{"compound": "Mg3AlB8", "space_group": "P6/mmm", "system": "neutral B-on-Al antisite, 48-atom cell", "method": "r2SCAN", "average nearest-neighbor outward relaxation at the defect site [angstrom]": -0.005, "largest host-atom relaxation distance [angstrom]": 0.354}
{"compound": "(1 1 0) Hf2AgCu surface", "space_group": "P4mm", "system": "11.7 Å film", "method": "PBEsol", "computed Eg [eV]": 0.00}
{"compound": "SrBi2O6", "space_group": "P-31m", "system": "Nb_Bi defect, 16.7% Nb", "method": "PBEsol", "median energy of optical transitions [eV]": 6.921}
{"compound": "Sc3Pd2NiSn3", "space_group": "P-62m", "method": "vdW-DF-C09", "density of states within about 0.4 eV of the Fermi energy [states/eV per atom]": 0.401}
{"compound": "Ba2MgAg3Zn4", "space_group": "P-4m2", "system": "neutral V_Ag defect (4-fold site), 30-atom cell", "method": "HSEsol", "density of states within about 0.4 eV of the Fermi energy [states/eV per atom]": 0.505}
{"compound": "Ti3Ge2", "space_group": "P4/mbm", "method": "optB86b-vdW", "remark": "doubtful: it includes the strain energy of another functional's geometry", "ΔHf [eV atom⁻¹]": -0.69}
{"compound": "(1 1 0) YAlC surface", "space_group": "Cmcm", "system": "13.0 Å film", "method": "r2SCAN", "electron work function [eV]": 3.22}
{"compound": "HfIrIn", "space_group": "P-62m", "method": "PET-MAD-S 1.6 (machine-learned potential)", "ΔHf [eV atom⁻¹]": -0.67}
{"compound": "Sc2PdZn6", "space_group": "C2/m", "method": "BLYP", "remark": "doubtful: it includes the strain energy of another functional's geometry", "ΔHf [eV atom⁻¹]": -0.31}
{"compound": "VO2 (vanadium(IV) oxide)", "space_group": "C2/m", "method": "HISS", "magnetic moment per atom [μ_B/atom]": 0.33}
{"compound": "ZnFePO5", "space_group": "P-1", "method": "vdW-DF-cx", "maximum atom-resolved spin moment [μB]": 3.805}
{"compound": "La2Yb2Se5S", "space_group": "Cm", "method": "PBEsol", "bulk modulus B0 [GPa]": 70}
{"compound": "AlPS4", "space_group": "C2/m", "system": "sheet, 3 layers", "method": "HSE06+D3", "computed Eg (direct) [eV]": 3.328}
{"compound": "Sn3GeSi6", "space_group": "Cm", "system": "neutral V_Sn defect (site 3 of 3), 30-atom cell", "method": "PBEsol", "average nearest-neighbor outward relaxation at the defect site [angstrom]": -0.744, "largest host-atom relaxation distance [angstrom]": 2.342}
{"compound": "W2Co3Pt4", "space_group": "C2/m", "method": "r2SCAN", "density of states within about 0.2 eV of the Fermi energy [states/eV per atom]": 0.597, "degree of spin polarisation around EF [%]": -56.16, "maximum atom-resolved spin moment [μB]": 1.792}
{"compound": "TiRh3", "space_group": "Pm-3m", "system": "W_Ti defect, 1 in 8", "method": "PBEsol", "substitution energy [eV]": 1.03}
{"compound": "LiO (dilithium peroxide)", "space_group": "Pnma", "system": "(0 0 1) slab, 6.2 Å film", "method": "r²SCAN+rVV10", "surface energy σ [J m⁻²]": 1.16}
{"compound": "(0 1 0) CrFe2Rh3 surface", "space_group": "Cmmm", "system": "16.8 Å film", "method": "PET-OMat-S (machine-learned potential)", "surface energy σ [J m⁻²]": 2.32}
{"compound": "ZrVCu2Ga4", "space_group": "P4mm", "method": "WC", "computed Eg [eV]": 0.00}
{"compound": "Li3YAs2", "space_group": "C2/m", "method": "HSE06", "computed widest gap in the density of states around EF [eV]": 0.632, "computed energy gap between occupied and unoccupied states [eV]": 0.632}
{"compound": "(1 1 0) MnPd4 surface", "space_group": "I4/m", "system": "4.3 Å film", "method": "PBEsol", "remark": "not the ground state", "density of states within about 0.2 eV of the Fermi energy [states/eV per atom]": 1.308, "degree of spin polarisation around EF [%]": 25.56, "maximum atom-resolved spin moment [μB]": 3.983}
{"compound": "HfGeO4 (hafnium germanate)", "space_group": "P4/nbm", "system": "(1 0 0) slab, 5.1 Å film", "method": "HSE06", "EA [eV]": 3.23}
{"compound": "NbCo3NiAg", "space_group": "R3m", "method": "AM05", "magnetic moment per atom [μ_B/atom]": 0.36}
{"compound": "CuTe2Se2", "space_group": "C2/c", "method": "PBEsol", "bulk modulus B0 [GPa]": 24}
{"compound": "(0 1 0) Pd6Ag5Bi surface", "space_group": "Cmmm", "system": "12.5 Å film", "method": "HSE06", "computed Eg [eV]": 0.00}
{"compound": "BaRhCu2", "space_group": "R3m", "method": "PBEsol", "density of states within about 0.4 eV of the Fermi energy [states/eV per atom]": 0.575}
{"compound": "WB2 (tungsten diboride)", "space_group": "R-3m", "system": "Ti_W defect, 25% Ti", "method": "r2SCAN", "density of states within about 0.4 eV of the Fermi energy [states/eV per atom]": 0.249}
{"compound": "Au5Ag2", "space_group": "C2/c", "method": "r²SCAN+SOC", "remark": "doubtful: it includes the strain energy of another functional's geometry", "ΔHf [eV atom⁻¹]": -0.05}
{"compound": "LiSc2RuO6", "space_group": "P21/c", "system": "Zr substituting for Sc, 1 in 8", "method": "PBEsol", "remark": "not the ground state", "substitution energy [eV]": -0.75}
{"compound": "Cd2P2O7 (cadmium diphosphate)", "space_group": "P-1", "system": "neutral V_O defect (site 5 of 7), 44-atom cell, from the pure elements", "method": "r2SCAN", "formation energy [eV]": 4.55}
{"compound": "YGeS", "space_group": "I4/mmm", "system": "(100) surface, 3.7 Å film", "method": "PBEsol", "density of states within about 0.2 eV of the Fermi energy [states/eV per atom]": 0.730}
{"compound": "ScTlGeCl6", "system": "(11-20)-oriented film, about 10 Å thick (on the ordered crystal's own axes), with F for the outermost Cl", "method": "N12-SX", "computed Eg [eV]": 4.23}